* uncovered (110) face of molybdenum, surface Mo atom (bonded to H and 10 Mo, and to N of the adsorbate; 0.1 Å above the adsorbate-free surface's top heavy atom) beside the adsorbed product of the step N2H4 → NHNH2* + H* (N2H4 dissociates at a bond to H), coverage 0.89 per nm²: r2SCAN ΔSCF on r2SCAN+rVV10 geometries (remark: the product may have lower forms) BE(Mo 3d5/2) relative to the Fermi edge with single-line experimental calibration 227.87 eV, binding energy offset of the molybdenum 3d5/2 photoemission peak from the substrate's own peak -0.02 eV, initial-state term of ΔE_B(Mo 3d5/2) relative to the substrate line 0.07 eV, final-state relaxation term in BE(Mo 3d5/2) − BE(substrate Mo 3d5/2) -0.09 eV